DFT results

Calculations on a C atom (in C4H10Al; bonded to 3 H and C; one of 2 alike) of the adsorbed product of the step O-H* + AlEt3 → O-AlEt2* + C2H6 on amorphous HfO2 with 6.7 OH per nm² (coverage 0.84 per nm²) with r2SCAN on r2SCAN+rVV10 geometries (remark: one small patch, and a learned potential made the glass; the product may have lower forms) yield a Bader atomic charge q(C) in the electronic ground state of 0.00 e, a C Bader charge (core-hole state, incl. hole charge) of -1.06 e, a ΔN_Bader of the adsorbate (core-hole state minus ground state, overestimates charge transfer) of 0.06 and a peak-to-peak variation of the initial-state carbon 1s shift among like atoms of 0.31 eV.
Calculations on a C atom (in C4H10AlO; bonded to H, O and 2 C) of reacted AlMe2(OiPr) (split into C4H10AlO (on Mo) and CH3 (on Mo)) on bare Mo(110) (coverage 0.89 per nm²) with r2SCAN on r2SCAN+rVV10 geometries (remark: other products may be lower) yield a Bader atomic charge q(C) in the electronic ground state of 0.51 e, a C Bader charge (core-hole state, incl. hole charge) of -0.61 e and a ΔN_Bader of the adsorbate (core-hole state minus ground state, overestimates charge transfer) of 0.61.
Calculations on a complex of interstitial H and C on the Si site (H_{i}–C_{Si}) in α-quartz silicon(IV) oxide (#154) (charge -1, atom: C with 1 H at 1.09 Å and 3 O at 1.40 to 1.41 Å, part of the defect) with r2SCAN yield a ground-state q_Bader(C) of 1.48 e.
With r2SCAN on r2SCAN+rVV10 geometries, we obtain for a C atom (bonded to H and 2 C) of intact adsorbed hexafluoroacetylacetone (enol) on clean TiN(100) slab (at a coverage of 0.86/nm²) (remark: at best metastable, as a reacted form is lower) a Bader atomic charge q(C) in the electronic ground state of 0.07 e, a C Bader charge (core-hole state, incl. hole charge) of -1.24 e and a ΔN_Bader of the adsorbate (core-hole state minus ground state, overestimates charge transfer) of 0.73.
With r2SCAN on r2SCAN+rVV10 geometries, we obtain for a C atom (bonded to 3 H and B) of intact adsorbed BMe3 on bare RuAl(110) (coverage 1.00 per nm²) a Bader atomic charge q(C) in the electronic ground state of -0.68 e, a C Bader charge (core-hole state, incl. hole charge) of -1.39 e and a ΔN_Bader of the adsorbate (core-hole state minus ground state, overestimates charge transfer) of 0.52.
With r2SCAN on r2SCAN+rVV10 geometries, we obtain for a C atom (in C10H24MoN3; bonded to N and 3 C; one of 2 alike) of the adsorbed product of the step N-H* + Mo(NtBu)2(NMe2)2 → N-Mo(NtBu)2(NMe2)* + HNMe2 on β-Si3N4 (0001) facet functionalized with NH2 at 6.0/nm² and NH at 6.0/nm² (at a coverage of 0.67/nm²) (remark: the product may have lower forms) a Bader atomic charge q(C) in the electronic ground state of 0.45 e, a C Bader charge (core-hole state, incl. hole charge) of -0.66 e, a ΔN_Bader of the adsorbate (core-hole state minus ground state, overestimates charge transfer) of 0.14 and a peak-to-peak variation of the initial-state carbon 1s shift among like atoms of 0.16 eV.
Calculations on C on O's site next to C on O's site in HfZrO4 (Pc) (polar orthorhombic phase, Hf and Zr in alternate (001) planes, charge 0, on the O site with 2 Hf at 2.12 to 2.24 Å and 2 Zr at 2.15 to 2.26 Å and the O site with 2 Hf at 2.13 to 2.25 Å and 2 Zr at 2.13 to 2.26 Å, atom: C with 1 C at 1.36 Å, 2 Zr at 2.18 to 2.21 Å and 2 Hf at 2.32 to 2.58 Å, part of the defect) with r2SCAN yield a ground-state q_Bader(C) of -1.02 e.
With r2SCAN on r2SCAN+rVV10 geometries, we obtain for a C atom (in C8H10O2Ru; bonded to 3 C and Ru; one of 2 alike) of the adsorbed product of the step Ru(dmbd)(CO)3 → Ru(dmbd)(CO)2* + CO* (dmbd = 2,3-dimethylbutadiene) on clean (111) surface of aluminum (at a coverage of 0.91/nm²) (remark: the product may have lower forms) a Bader atomic charge q(C) in the electronic ground state of -0.10 e, a C Bader charge (core-hole state, incl. hole charge) of -1.21 e and a ΔN_Bader of the adsorbate (core-hole state minus ground state, overestimates charge transfer) of 0.80.
With r2SCAN, we obtain for interstitial C (C_{i}) in platinum dialuminide (#225) (ground-state configuration, 1 Pt and 4 Al around C, matrix Pt forced out of lattice positions) a Bader charge on C of -2.29 e and a C Bader volume of 17.4 Å3.
Calculations on a C atom (bonded to H and 2 C; C-C 1.40 to 1.41 Å; one of 2 alike) of intact adsorbed ZrCp(NMe2)3 on bare (0001) surface of α-Al2O3 (at a coverage of 0.73/nm²) with r2SCAN on r2SCAN+rVV10 geometries (remark: partly dissociated, with a bond stretched by over 18%; at best metastable, as a reacted form is lower) yield a Bader atomic charge q(C) in the electronic ground state of -0.05 e, a C Bader charge (core-hole state, incl. hole charge) of -1.24 e and a ΔN_Bader of the adsorbate (core-hole state minus ground state, overestimates charge transfer) of 0.15.
Calculations on a C atom (in C10H14InO4; bonded to O and 2 C; one of 4 alike) of the adsorbed product of the step O-H* + In(acac)3 → O-In(acac)2* + Hacac on a-InGaZnO4 (6.9 OH/nm²) (at a coverage of 0.86/nm²) with r2SCAN on r2SCAN+rVV10 geometries (remark: one small patch, and a learned potential made the glass; the surface is metastable, as it has a lower form; the product may have lower forms; less sure, as electrons probably drifted into a level that the hole pulls down) yield a C Bader charge (core-hole state, incl. hole charge) of -0.34 e and a ΔN_Bader of the adsorbate (core-hole state minus ground state, overestimates charge transfer) of 0.14.
With r2SCAN on r2SCAN+rVV10 geometries, we obtain for a C atom (bonded to O and Ru, and to 3 Ru of the surface; one of 2 alike) of intact adsorbed RuCpEt(CO)2 on clean (0001) surface of ruthenium (at a coverage of 0.99/nm²) (remark: at best metastable, as a reacted form is lower) a Bader atomic charge q(C) in the electronic ground state of 0.43 e, a C Bader charge (core-hole state, incl. hole charge) of -0.27 e and a ΔN_Bader of the adsorbate (core-hole state minus ground state, overestimates charge transfer) of 1.09.